Relaxed structures from a DFT study of Mn on Hf's site in HfZrO4 (P-1)

They can include metastable forms and reference structures, such as a clean host or a free molecule. Learned potentials proposed many of the starting structures, and made any amorphous part.

A periodic cell (Hf11MnO48Zr12, net moment 3 μB), relaxed in DD-RSH-CAM with forces of up to 0.10 eV/Å left:
72
Lattice="-6.0065 5.1987 -5.2178 -6.0416 -5.2094 -5.2139 -3.3502 0.0228 10.493" pbc="T T T"
O -8.595 -0.87 -7.102
Zr -10.301 0.258 -6.724
Hf -7.369 -2.368 -6.315
Hf -7.358 2.807 -6.294
O -9.051 1.696 -5.974
O -10.954 -1.261 -5.33
O -6.224 1.226 -5.093
O -6.149 -3.87 -5.012
O -11.343 1.288 -5.003
O -8.127 -1.678 -4.486
O -8.096 3.515 -4.441
Hf -9.826 -2.813 -4.114
Hf -9.758 2.374 -4.09
Zr -6.861 -0.303 -3.681
Zr -12.061 -0.209 -3.655
O -8.573 0.89 -3.347
O -5.345 -1.536 -2.812
O -10.496 -1.341 -2.712
O -5.354 3.804 -2.727
O -5.781 1.277 -2.459
O -10.897 1.345 -2.416
O -5.979 -4.066 -2.261
O -12.803 -0.872 -1.77
O -7.65 -0.946 -1.834
O -2.527 -0.91 -1.844
O -7.711 4.238 -1.829
Zr -9.328 0.216 -1.49
Zr -4.213 0.198 -1.501
Zr -14.511 0.221 -1.434
Hf -6.458 -2.437 -1.084
Hf -6.46 2.814 -1.073
O -3.01 1.689 -0.771
O -8.2 -3.507 -0.705
O -8.148 1.68 -0.715
O -4.916 -1.267 -0.132
O -10.062 -1.246 -0.082
O -10.485 1.306 0.177
O -5.331 1.282 0.154
O -12.391 -1.667 0.82
O -7.244 -1.683 0.794
O -7.226 3.531 0.801
Hf -8.938 -2.792 1.143
Hf -8.914 2.395 1.141
Zr -11.23 -0.161 1.546
Zr -6.031 -0.226 1.528
Zr -0.857 -0.18 1.56
O -13.004 1.063 1.81
O -7.728 -4.248 1.935
O -7.712 0.925 1.88
O -2.58 0.932 1.861
O -9.636 -1.309 2.524
O -4.466 -1.336 2.501
O -9.571 3.891 2.536
O -10.064 -3.858 2.823
O -10.039 1.366 2.781
O -4.896 1.355 2.773
O -6.77 -0.898 3.408
Zr -8.454 0.236 3.736
Zr -3.327 0.243 3.725
Hf -5.538 -2.356 4.15
Hf -5.565 2.835 4.172
O -7.283 -3.44 4.529
O -7.268 1.723 4.487
O -9.058 -1.313 5.133
O -4.052 -1.247 5.142
O -9.142 3.955 5.149
O -4.472 1.301 5.412
O -6.39 -1.709 6.021
Mn -7.926 -2.719 6.102
Hf -8.034 2.388 6.363
Zr -5.152 -0.202 6.794
O -6.83 0.912 7.104

A periodic cell (Hf11MnO48Zr12, charge -1, net moment 4 μB), relaxed in DD-RSH-CAM with forces of up to 0.19 eV/Å left:
72
Lattice="-6.0065 5.1987 -5.2178 -6.0416 -5.2094 -5.2139 -3.3502 0.0228 10.493" pbc="T T T"
O -8.571 -0.93 -7.052
Zr -10.254 0.247 -6.739
Hf -7.358 -2.384 -6.291
Hf -7.342 2.828 -6.283
O -9.03 1.704 -5.962
O -10.954 -1.277 -5.328
O -6.237 1.299 -5.076
O -6.171 -3.859 -5.027
O -11.341 1.289 -5.012
O -8.147 -1.703 -4.443
O -8.093 3.531 -4.434
Hf -9.832 -2.826 -4.122
Hf -9.768 2.383 -4.095
Zr -6.889 -0.277 -3.695
Zr -12.055 -0.21 -3.669
O -8.585 0.9 -3.35
O -5.36 -1.433 -2.769
O -10.5 -1.343 -2.718
O -5.352 3.818 -2.728
O -5.788 1.306 -2.462
O -10.903 1.343 -2.424
O -5.938 -4.023 -2.299
O -12.8 -0.881 -1.781
O -7.668 -0.935 -1.824
O -2.533 -0.908 -1.841
O -7.694 4.256 -1.824
Zr -9.339 0.213 -1.484
Zr -4.236 0.187 -1.515
Zr -14.487 0.257 -1.434
Hf -6.456 -2.426 -1.095
Hf -6.459 2.82 -1.075
O -3.024 1.674 -0.763
O -8.197 -3.502 -0.727
O -8.153 1.691 -0.731
O -10.053 -1.268 -0.106
O -4.912 -1.276 -0.119
O -5.353 1.267 0.148
O -10.475 1.289 0.177
O -12.367 -1.709 0.821
O -7.238 -1.695 0.793
O -7.222 3.52 0.803
Hf -8.944 -2.797 1.13
Hf -8.92 2.394 1.131
Zr -6.042 -0.229 1.535
Zr -11.23 -0.184 1.576
Zr -0.848 -0.16 1.555
O -7.736 -4.271 1.895
O -12.894 0.888 1.906
O -7.72 0.918 1.861
O -2.587 0.921 1.862
O -9.612 -1.33 2.513
O -4.473 -1.337 2.508
O -9.573 3.883 2.538
O -10.059 -3.861 2.809
O -4.902 1.347 2.768
O -10.033 1.369 2.793
O -6.78 -0.89 3.418
Zr -8.48 0.245 3.741
Zr -3.325 0.234 3.728
Hf -5.56 -2.365 4.167
Hf -5.569 2.831 4.166
O -7.258 -3.464 4.489
O -7.277 1.726 4.48
O -4.028 -1.255 5.137
O -9.21 -1.172 5.09
O -9.126 3.986 5.154
O -4.47 1.285 5.398
O -6.361 -1.705 6.033
Mn -7.931 -2.717 6.132
Hf -8.03 2.398 6.366
Zr -5.15 -0.216 6.788
O -6.837 0.907 7.098

A periodic cell (Hf11MnO48Zr12, charge -2, net moment 5 μB), relaxed in DD-RSH-CAM with forces of up to 0.15 eV/Å left:
72
Lattice="-6.0065 5.1987 -5.2178 -6.0416 -5.2094 -5.2139 -3.3502 0.0228 10.493" pbc="T T T"
O -8.551 -0.926 -7.023
Zr -10.241 0.238 -6.747
Hf -7.336 -2.414 -6.279
Hf -7.336 2.832 -6.291
O -9.039 1.717 -5.97
O -10.949 -1.271 -5.328
O -6.342 -3.979 -5.148
O -6.24 1.295 -5.072
O -11.35 1.286 -5.034
O -8.136 -1.72 -4.412
O -8.085 3.514 -4.426
Hf -9.831 -2.825 -4.118
Hf -9.784 2.391 -4.093
Zr -6.902 -0.257 -3.678
Zr -12.053 -0.219 -3.668
O -8.596 0.905 -3.358
O -10.492 -1.348 -2.717
O -5.4 -1.303 -2.651
O -5.335 3.845 -2.73
O -5.798 1.351 -2.466
O -5.9 -3.95 -2.362
O -10.905 1.334 -2.446
O -12.798 -0.906 -1.795
O -7.707 -0.931 -1.806
O -2.528 -0.888 -1.817
O -7.665 4.286 -1.814
Zr -9.358 0.222 -1.486
Zr -4.244 0.203 -1.516
Zr -14.487 0.272 -1.447
Hf -6.459 -2.398 -1.08
Hf -6.458 2.83 -1.081
O -3.059 1.722 -0.777
O -8.197 -3.49 -0.749
O -8.153 1.699 -0.743
O -10.053 -1.274 -0.104
O -4.902 -1.271 -0.086
O -5.362 1.266 0.147
O -10.469 1.276 0.178
O -12.352 -1.726 0.827
O -7.232 -1.704 0.807
O -7.201 3.491 0.808
Hf -8.948 -2.805 1.123
Hf -8.922 2.398 1.127
Zr -0.848 -0.161 1.519
Zr -11.206 -0.203 1.592
Zr -6.037 -0.225 1.552
O -7.752 -4.316 1.829
O -2.603 0.899 1.839
O -12.859 0.842 1.917
O -7.726 0.91 1.859
O -9.589 -1.325 2.521
O -4.475 -1.34 2.517
O -9.579 3.868 2.533
O -10.035 -3.824 2.764
O -4.911 1.346 2.761
O -10.035 1.366 2.8
O -6.785 -0.878 3.424
Zr -3.328 0.223 3.721
Zr -8.492 0.233 3.753
Hf -5.606 -2.377 4.192
Hf -5.571 2.825 4.159
O -7.254 -3.508 4.394
O -7.276 1.716 4.486
O -3.949 -1.259 5.117
O -9.225 -1.174 5.118
O -9.102 3.947 5.152
O -4.466 1.28 5.371
O -6.239 -1.651 6.014
Mn -7.989 -2.748 6.355
Hf -8.031 2.403 6.37
Zr -5.134 -0.218 6.775
O -6.843 0.91 7.102

A periodic cell (Hf11MnO48Zr12, charge +3), relaxed in DD-RSH-CAM with forces of up to 0.12 eV/Å left:
72
Lattice="-6.0065 5.1987 -5.2178 -6.0416 -5.2094 -5.2139 -3.3502 0.0228 10.493" pbc="T T T"
O -8.589 -0.856 -7.116
Zr -10.296 0.197 -6.632
Hf -7.357 -2.34 -6.331
Hf -7.339 2.785 -6.284
O -9.066 1.693 -6.004
O -10.909 -1.266 -5.296
O -6.231 1.243 -5.076
O -6.128 -3.854 -5.034
O -11.359 1.271 -5.007
O -8.104 -1.654 -4.492
O -8.098 3.519 -4.38
Hf -9.789 -2.781 -4.054
Hf -9.791 2.404 -4.105
Zr -6.964 -0.225 -3.677
Zr -12.06 -0.213 -3.638
O -8.592 0.888 -3.376
O -5.37 -1.931 -2.939
O -10.465 -1.314 -2.67
O -5.408 3.806 -2.683
O -5.742 1.19 -2.425
O -10.88 1.362 -2.438
O -5.96 -4.036 -2.276
O -12.808 -0.873 -1.782
O -7.596 -0.923 -1.822
O -2.525 -0.93 -1.829
O -7.738 4.244 -1.8
Zr -14.525 0.2 -1.484
Zr -9.338 0.219 -1.479
Zr -4.103 0.26 -1.413
Hf -6.531 -2.473 -0.99
Hf -6.373 2.695 -1.011
O -8.139 1.726 -0.772
O -8.218 -3.572 -0.688
O -2.967 1.715 -0.722
O -4.941 -1.26 -0.159
O -10.036 -1.26 -0.058
O -10.463 1.289 0.156
O -5.291 1.31 0.183
O -7.25 -1.726 0.836
O -12.415 -1.588 0.838
O -7.199 3.527 0.759
Hf -8.91 2.428 1.116
Hf -8.954 -2.842 1.17
Zr -11.072 -0.218 1.543
Zr -6.055 -0.223 1.521
Zr -0.863 -0.143 1.494
O -13.009 1.098 1.721
O -7.745 -4.301 1.896
O -7.722 0.936 1.86
O -2.584 0.937 1.897
O -9.602 -1.32 2.539
O -4.443 -1.303 2.497
O -9.576 3.881 2.53
O -10.073 -3.846 2.813
O -10.051 1.361 2.774
O -4.934 1.397 2.779
O -6.73 -0.845 3.411
Zr -8.415 0.272 3.736
Zr -3.493 0.3 3.752
Hf -5.54 -2.363 4.126
Hf -5.585 2.875 4.197
O -7.312 -3.406 4.414
O -7.274 1.754 4.518
O -9.016 -1.305 5.112
O -4.071 -1.238 5.142
O -9.158 3.975 5.161
O -4.514 1.304 5.409
Mn -7.991 -2.675 5.933
O -6.422 -1.718 5.999
Hf -8.025 2.399 6.381
Zr -5.177 -0.222 6.794
O -6.827 0.916 7.144

A periodic cell (Hf11MnO48Zr12, charge +3, net moment 2 μB), relaxed in HSE06 with forces of up to 0.25 eV/Å left:
72
Lattice="-6.0065 5.1987 -5.2178 -6.0416 -5.2094 -5.2139 -3.3502 0.0228 10.493" pbc="T T T"
O -8.562 -0.843 -7.059
Zr -10.24 0.22 -6.726
Hf -7.311 -2.328 -6.278
Hf -7.348 2.784 -6.33
O -9.069 1.702 -6.021
O -10.913 -1.236 -5.322
O -6.129 -3.928 -5.06
O -6.256 1.232 -5.116
O -11.393 1.293 -5.066
O -8.111 -1.652 -4.462
O -8.122 3.499 -4.452
Hf -9.826 2.409 -4.151
Hf -9.812 -2.765 -4.07
Zr -12.053 -0.211 -3.668
Zr -6.997 -0.162 -3.704
O -8.619 0.907 -3.408
O -5.486 -2.544 -2.834
O -10.441 -1.317 -2.674
O -5.365 3.857 -2.723
O -5.748 1.257 -2.463
O -10.897 1.357 -2.479
O -5.978 -3.818 -2.378
O -2.537 -0.917 -1.853
O -12.759 -0.855 -1.755
O -7.523 -0.834 -1.808
O -7.635 4.355 -1.797
Zr -14.486 0.156 -1.479
Zr -9.348 0.228 -1.475
Zr -4.116 0.322 -1.425
Hf -6.449 2.831 -1.059
Hf -6.571 -2.378 -0.88
O -8.176 1.737 -0.766
O -2.961 1.748 -0.759
O -8.255 -3.438 -0.696
O -4.922 -1.214 -0.164
O -10.021 -1.208 -0.034
O -10.523 1.33 0.14
O -5.311 1.34 0.17
O -7.2 3.505 0.811
O -12.348 -1.712 0.875
O -7.227 -1.689 0.936
Hf -8.909 2.403 1.129
Hf -8.968 -2.786 1.206
Zr -0.938 -0.252 1.498
Zr -11.193 -0.159 1.541
Zr -6 -0.136 1.57
O -13.043 0.944 1.699
O -2.597 0.924 1.839
O -7.768 -4.315 1.863
O -7.72 0.912 1.877
O -4.439 -1.319 2.492
O -9.553 3.887 2.538
O -9.597 -1.308 2.601
O -10.061 1.37 2.744
O -10.09 -3.854 2.816
O -4.903 1.372 2.785
O -6.705 -0.821 3.536
Zr -3.337 0.253 3.74
Zr -8.439 0.246 3.757
Hf -5.498 -2.377 4.073
Hf -5.55 2.84 4.198
O -7.289 -3.421 4.381
O -7.287 1.772 4.478
O -9.149 3.92 5.149
O -4.1 -1.234 5.17
O -9 -1.325 5.252
O -4.483 1.327 5.418
Mn -7.978 -2.917 5.97
O -6.497 -1.776 6.095
Hf -8.026 2.41 6.353
Zr -5.081 -0.107 6.832
O -6.859 0.841 7.075

A periodic cell (Hf11MnO48Zr12, charge +3), relaxed in DD-RSH-CAM with forces of up to 0.14 eV/Å left:
72
Lattice="-6.0065 5.1987 -5.2178 -6.0416 -5.2094 -5.2139 -3.3502 0.0228 10.493" pbc="T T T"
O -8.573 -0.892 -7.122
Zr -10.234 0.123 -6.6
Hf -7.361 -2.386 -6.316
Hf -7.336 2.766 -6.319
O -9.06 1.663 -6.033
O -10.897 -1.315 -5.3
O -6.213 1.248 -5.089
O -6.168 -3.842 -4.95
O -11.352 1.239 -5.045
O -8.122 -1.663 -4.498
O -8.114 3.488 -4.421
Hf -9.784 -2.809 -4.07
Hf -9.808 2.369 -4.105
Zr -6.893 -0.269 -3.691
Zr -12.063 -0.22 -3.649
O -8.599 0.886 -3.385
O -5.414 -1.672 -2.874
O -10.481 -1.325 -2.684
O -5.406 3.837 -2.698
O -5.743 1.239 -2.452
O -10.914 1.364 -2.443
O -6.032 -4.096 -2.241
O -12.82 -0.888 -1.8
O -7.643 -0.902 -1.824
O -2.52 -0.94 -1.842
O -7.742 4.21 -1.827
Zr -9.345 0.235 -1.514
Zr -4.141 0.207 -1.478
Zr -14.489 0.225 -1.448
Hf -6.493 -2.361 -1.046
Hf -6.371 2.676 -1.021
O -8.146 1.73 -0.772
O -8.145 -3.591 -0.709
O -2.974 1.665 -0.726
O -10.03 -1.256 -0.068
O -4.921 -1.273 -0.139
O -10.474 1.294 0.166
O -5.306 1.284 0.165
O -7.211 3.546 0.738
O -7.247 -1.679 0.785
O -12.419 -1.556 0.815
Hf -8.91 -2.835 1.149
Hf -8.904 2.428 1.114
Zr -0.915 -0.22 1.427
Zr -11.048 -0.233 1.53
Zr -6.034 -0.223 1.537
O -7.708 -4.253 1.939
O -2.587 0.906 1.89
O -7.703 0.95 1.868
O -13.125 1.191 1.85
O -9.597 -1.338 2.52
O -4.437 -1.318 2.51
O -9.569 3.869 2.528
O -10.047 -3.871 2.834
O -10.048 1.337 2.766
O -4.923 1.387 2.785
O -6.761 -0.885 3.397
Zr -8.413 0.276 3.733
Zr -3.47 0.303 3.757
Hf -5.565 -2.366 4.156
Hf -5.578 2.882 4.187
O -7.314 -3.425 4.546
O -7.247 1.738 4.527
O -9.054 -1.291 5.111
O -4.082 -1.234 5.143
O -9.17 3.97 5.138
O -4.468 1.321 5.408
Mn -8.025 -2.577 6.044
O -6.442 -1.664 6.015
Hf -8.015 2.4 6.378
Zr -5.148 -0.207 6.804
O -6.791 0.957 7.143
